{"formula": "ruthenium tungsten oxide (RuWO5)", "sg": "Amm2", "case": "biaxial ε∥ = +2.25%, (010) plane", "xc": "r2SCAN", "longest distance from Ru to its first shell of neighbours [Å]": 2.130, "strain normal to the (010) plane [%]": -0.993}
{"formula": "Zr2VRu3Si3", "sg": "Amm2", "case": "-1.2% biaxial strain in the (001) plane", "xc": "PBE", "longest distance from Ru to its first shell of neighbours [Å]": 3.034, "strain normal to the (001) plane [%]": 0.954}
{"formula": "RuCo2Cu", "sg": "C2/m", "case": "+1.2% uniaxial strain along [010]", "xc": "PBEsol", "remark": "not the ground state", "longest distance from Ru to its first shell of neighbours [Å]": 2.560, "mean transverse strain [%]": -0.444}
{"formula": "RuCo3Si8", "sg": "Cmmm", "xc": "PBEsol", "longest distance from Ru to its first shell of neighbours [Å]": 2.425}
{"formula": "ruthenium oxide (RuO4)", "sg": "C2/c", "case": "biaxial ε∥ = -0.75%, (100) plane", "xc": "r2SCAN+D3(BJ)", "longest distance from Ru to its first shell of neighbours [Å]": 1.689, "strain normal to the (100) plane [%]": 0.437}
{"formula": "RuFe6 intermetallic", "sg": "C2/m", "case": "uniaxial strain ε = -1.5% along [010]", "xc": "PBEsol", "longest distance from Ru to its first shell of neighbours [Å]": 2.916, "mean transverse strain [%]": 0.459}
{"formula": "vanadium ruthenium niobium oxide (VRuNb2O8)", "sg": "Immm", "case": "biaxial ε∥ = +2%, (001) plane", "xc": "PBEsol", "remark": "doubtful", "longest distance from Ru to its first shell of neighbours [Å]": 2.068, "strain normal to the (001) plane [%]": -0.907}